First-principles data

## AuAlClBr₃ (#1), 2D slab, 2L
r2SCAN+D3(BJ) results
remark: doubtful
ionisation energy: 6.83 eV